Simulation summary

Ta2Pd3S8 (Pbam), at 600 K | DFT-r2SCAN | lattice thermal conductivity along the a axis 2.2 W m-1 K-1 | phonon thermal conductivity along b 1.6 W m-1 K-1 | lattice part of the thermal conductivity along c 17 W m-1 K-1
InAl2CrS6 (C2/c, #15), at 600 K | DFT-r2SCAN | lattice thermal conductivity along the a axis 1.9 W m-1 K-1 | phonon thermal conductivity along b 2.0 W m-1 K-1 | lattice part of the thermal conductivity along c 2.4 W m-1 K-1
BaCo(SeO3)2 (Pnma), at 300 K | r2SCAN+U | lattice thermal conductivity 1.7 W m-1 K-1 | lattice thermal conductivity κ_l in the absence of isotopic disorder 1.7 W m-1 K-1 | lattice thermal conductivity including grain-boundary scattering (100 nm grains) 1.4 W m-1 K-1 | thermal diffusivity α (lattice only) 0.77 mm²/s | C_V 2.16 MJ/(m³ K) | heat-capacity-weighted anharmonic linewidth-to-frequency ratio in percent 4.2
LaInS3 (P21/m, #11), at 600 K | r2SCAN+rVV10 | lattice thermal conductivity 1.4 W m-1 K-1 | lattice thermal conductivity κ_l in the absence of isotopic disorder 1.4 W m-1 K-1 | lattice thermal conductivity including grain-boundary scattering (100 nm grains) 1.1 W m-1 K-1 | thermal diffusivity α (lattice only) 0.90 mm²/s | C_V 1.55 MJ/(m³ K) | heat-capacity-weighted anharmonic linewidth-to-frequency ratio in percent 6.5
Cs3GaSe3 (P21/c), at 300 K | r2SCAN+rVV10 | lattice thermal conductivity 0.29 W m-1 K-1 | lattice thermal conductivity κ_l in the absence of isotopic disorder 0.29 W m-1 K-1 | lattice thermal conductivity including grain-boundary scattering (100 nm grains) 0.27 W m-1 K-1 | thermal diffusivity α (lattice only) 0.26 mm²/s | C_V 1.09 MJ/(m³ K) | heat-capacity-weighted anharmonic linewidth-to-frequency ratio in percent 5.9
Sm2SiO4Te (Pbcm, #57), at 300 K | DFT-r2SCAN | lattice thermal conductivity along the a axis 2.7 W m-1 K-1 | phonon thermal conductivity along b 3.3 W m-1 K-1 | lattice part of the thermal conductivity along c 2.1 W m-1 K-1
KHo2CuSe4 (Cmcm, #63), at 300 K | r2SCAN+rVV10 | lattice thermal conductivity 2.3 W m-1 K-1 | lattice thermal conductivity κ_l in the absence of isotopic disorder 2.3 W m-1 K-1 | lattice thermal conductivity including grain-boundary scattering (100 nm grains) 1.6 W m-1 K-1 | thermal diffusivity α (lattice only) 1.4 mm²/s | C_V 1.61 MJ/(m³ K) | heat-capacity-weighted anharmonic linewidth-to-frequency ratio in percent 2.1
K2LaBiTe4 (P2/m, #10), at 300 K | r2SCAN+rVV10 | lattice thermal conductivity along the a axis 1.4 W m-1 K-1 | phonon thermal conductivity along b 1.8 W m-1 K-1 | lattice part of the thermal conductivity along c 1.1 W m-1 K-1
Ca5Al2Sb6 (Pbam), at 600 K | r2SCAN+rVV10 | lattice thermal conductivity 1.0 W m-1 K-1 | lattice thermal conductivity κ_l in the absence of isotopic disorder 1.0 W m-1 K-1 | lattice thermal conductivity including grain-boundary scattering (100 nm grains) 0.85 W m-1 K-1 | thermal diffusivity α (lattice only) 0.72 mm²/s | C_V 1.41 MJ/(m³ K) | heat-capacity-weighted anharmonic linewidth-to-frequency ratio in percent 3.8
RbNa2BO3 (Pmmn), at 300 K | DFT-r2SCAN | lattice thermal conductivity along the a axis 2.9 W m-1 K-1 | phonon thermal conductivity along b 2.4 W m-1 K-1 | lattice part of the thermal conductivity along c 2.4 W m-1 K-1
X1-gadolinium orthosilicate, at 300 K | DFT-r2SCAN | lattice thermal conductivity along the a axis 1.8 W m-1 K-1 | phonon thermal conductivity along b 1.7 W m-1 K-1 | lattice part of the thermal conductivity along c 1.9 W m-1 K-1 [experimental value: thermal conductivity = 4.5 W/(m K) (monoclinic, single crystal, 303 K, undoped)]
aluminium monoselenide (P-6m2, #187), at 300 K | r2SCAN+rVV10 | lattice thermal conductivity along the a axis 35 W m-1 K-1 | phonon thermal conductivity along b 35 W m-1 K-1 | lattice part of the thermal conductivity along c 2.0 W m-1 K-1
Zn2ScSbO6 (R3, #146), at 600 K | DFT-r2SCAN | lattice thermal conductivity along the a axis 2.5 W m-1 K-1 | phonon thermal conductivity along b 2.5 W m-1 K-1 | lattice part of the thermal conductivity along c 2.4 W m-1 K-1
HfSeS (P3m1, #156), at 300 K | r2SCAN+rVV10 | lattice thermal conductivity along the a axis 14 W m-1 K-1 | phonon thermal conductivity along b 14 W m-1 K-1 | lattice part of the thermal conductivity along c 2.4 W m-1 K-1
tungsten dioxydifluoride (Cmcm, #63), at 300 K | r2SCAN+rVV10 | lattice thermal conductivity 6.8 W m-1 K-1 | lattice thermal conductivity κ_l in the absence of isotopic disorder 6.9 W m-1 K-1 | lattice thermal conductivity including grain-boundary scattering (100 nm grains) 5.9 W m-1 K-1 | thermal diffusivity α (lattice only) 2.7 mm²/s | C_V 2.49 MJ/(m³ K) | heat-capacity-weighted anharmonic linewidth-to-frequency ratio in percent 2.1
Na2GeS3 (P21/c, #14), at 300 K | DFT-r2SCAN | lattice thermal conductivity 1.0 W m-1 K-1 | lattice thermal conductivity κ_l in the absence of isotopic disorder 1.0 W m-1 K-1 | lattice thermal conductivity including grain-boundary scattering (100 nm grains) 0.83 W m-1 K-1 | thermal diffusivity α (lattice only) 0.63 mm²/s | C_V 1.61 MJ/(m³ K) | heat-capacity-weighted anharmonic linewidth-to-frequency ratio in percent 6.0
KLaGeS4 (P21, #4), at 300 K | r2SCAN+rVV10 | lattice thermal conductivity along the a axis 1.0 W m-1 K-1 | phonon thermal conductivity along b 0.91 W m-1 K-1 | lattice part of the thermal conductivity along c 0.56 W m-1 K-1
beta-osmium tetraphosphide, at 600 K | DFT-r2SCAN | lattice thermal conductivity 12 W m-1 K-1 | lattice thermal conductivity κ_l in the absence of isotopic disorder 12 W m-1 K-1 | lattice thermal conductivity including grain-boundary scattering (100 nm grains) 6.4 W m-1 K-1 | thermal diffusivity α (lattice only) 4.8 mm²/s | C_V 2.50 MJ/(m³ K) | heat-capacity-weighted anharmonic linewidth-to-frequency ratio in percent 0.81
AgInSiS4 (I-4), at 600 K | DFT-r2SCAN | lattice thermal conductivity along the a axis 0.86 W m-1 K-1 | phonon thermal conductivity along b 0.86 W m-1 K-1 | lattice part of the thermal conductivity along c 0.84 W m-1 K-1
Ca5MnSe6 (C2/m, #12), at 300 K | r2SCAN+rVV10 | lattice thermal conductivity along the a axis 4.5 W m-1 K-1 | phonon thermal conductivity along b 4.2 W m-1 K-1 | lattice part of the thermal conductivity along c 4.6 W m-1 K-1
CaRuO4 (Pbcn, #60), at 600 K | DFT-r2SCAN | lattice thermal conductivity along the a axis 1.4 W m-1 K-1 | phonon thermal conductivity along b 1.3 W m-1 K-1 | lattice part of the thermal conductivity along c 1.9 W m-1 K-1
SrLaZnRuO6 (Pc), at 300 K | DFT-r2SCAN | lattice thermal conductivity along the a axis 3.2 W m-1 K-1 | phonon thermal conductivity along b 2.6 W m-1 K-1 | lattice part of the thermal conductivity along c 3.4 W m-1 K-1
AcOBr (P4/nmm), at 300 K | DFT-r2SCAN | lattice thermal conductivity 5.0 W m-1 K-1 | lattice thermal conductivity κ_l in the absence of isotopic disorder 5.0 W m-1 K-1 | lattice thermal conductivity including grain-boundary scattering (100 nm grains) 3.9 W m-1 K-1 | thermal diffusivity α (lattice only) 3.1 mm²/s | C_V 1.61 MJ/(m³ K) | heat-capacity-weighted anharmonic linewidth-to-frequency ratio in percent 1.2
MnGa4O8 (C2/m, #12), at 600 K | r2SCAN+U | lattice thermal conductivity 8.0 W m-1 K-1 | lattice thermal conductivity κ_l in the absence of isotopic disorder 8.0 W m-1 K-1 | lattice thermal conductivity including grain-boundary scattering (100 nm grains) 5.7 W m-1 K-1 | thermal diffusivity α (lattice only) 2.3 mm²/s | C_V 3.47 MJ/(m³ K) | heat-capacity-weighted anharmonic linewidth-to-frequency ratio in percent 2.8